Calculated properties

tantalum tungsten molybdenum sulfide (TaW17MoS35) in Cm, no. 8 by r2SCAN+rVV10 => maximum local magnetic moment 3.10 Bohr magnetons, magnetic polarization J 0.00 T, energy by which FM order is favored over the best competing order -3 meV per magnetic atom
Ba3Sr2Sc4NbO13 in P4/mmm, no. 123 by DFT (r2SCAN) (remark: the magnetic order is undecided) => maximum local magnetic moment 0.13 Bohr magnetons, magnetic polarization J 0.00 T, absolute spin polarisation at the Fermi level 32 %, energy by which FM order is favored over the best competing order 4 meV per magnetic atom
Fe5Ni3 intermetallic in P4/mmm, no. 123 by DFT (r2SCAN) => maximum local magnetic moment 2.97 Bohr magnetons, magnetic polarization J 2.01 T, absolute spin polarisation at the Fermi level 62 %, energy by which FM order is favored over the best competing order 21 meV per magnetic atom [experiment: Fe0.625Ni0.375 (alloy): saturation moment per atom = 1.914 μB (2 K, mean moment, mainly fcc)]
tantalum manganese silicide (TaMn7Si8) in R3, no. 146 by DFT (r2SCAN) (remark: the magnetic order is undecided) => maximum local magnetic moment 2.55 Bohr magnetons, magnetic polarization J 0.00 T, absolute spin polarisation at the Fermi level 0.00 %, energy by which FM order is favored over the best competing order -2 meV per magnetic atom
VW4Pb intermetallic in P4/nmm, no. 129 by DFT (r2SCAN) => maximum local magnetic moment 1.53 Bohr magnetons, magnetic polarization J 0.00 T, absolute spin polarisation at the Fermi level 0.00 %, energy by which FM order is favored over the best competing order -4.3 meV per magnetic atom
bismuth nickel cobalt sulfide (Bi2Ni5Co4S8) in C2/m, no. 12 by r2SCAN+rVV10 => maximum local magnetic moment 1.27 Bohr magnetons, magnetic polarization J 0.23 T, absolute spin polarisation at the Fermi level 20 %, energy by which FM order is favored over the best competing order 12 meV per magnetic atom
tantalum aluminum carbide (Ta2AlC) in P-3m1, no. 164 by DFT (r2SCAN) => maximum local magnetic moment 0.08 Bohr magnetons, magnetic polarization J 0.08 T, absolute spin polarisation at the Fermi level 3 %
KNb4O4N in P4/mmm, no. 123 by DFT (r2SCAN) (remark: the magnetic order is undecided) => maximum local magnetic moment 0.05 Bohr magnetons, magnetic polarization J 0.02 T, absolute spin polarisation at the Fermi level 2 %, energy by which FM order is favored over the best competing order 0.0 meV per magnetic atom
cobalt hafnium telluride (Co2HfTe2) in P-3m1, no. 164 by DFT (r2SCAN) => maximum local magnetic moment 1.16 Bohr magnetons, magnetic polarization J 0.00 T, absolute spin polarisation at the Fermi level 0.00 %, energy by which FM order is favored over the best competing order -12.9 meV per magnetic atom
Ni8Pd intermetallic in I4/mmm, no. 139 by DFT (r2SCAN) => maximum local magnetic moment 0.86 Bohr magnetons, magnetic polarization J 0.75 T, absolute spin polarisation at the Fermi level 76 %, energy by which FM order is favored over the best competing order 79 meV per magnetic atom
Sr2Ca2NiFeMo2O12 in P2_1/c, no. 14 by DFT (r2SCAN) => maximum local magnetic moment 3.67 Bohr magnetons, magnetic polarization J 0.10 T, absolute spin polarisation at the Fermi level 100 %, energy by which FM order is favored over the best competing order -21 meV per magnetic atom
sodium nickel oxide (NaNi2O4) in P2_1/m, no. 11 by r2SCAN+U (remark: the magnetic order is undecided) => maximum local magnetic moment 0.94 Bohr magnetons, magnetic polarization J 0.15 T, energy by which FM order is favored over the best competing order 0.0 meV per magnetic atom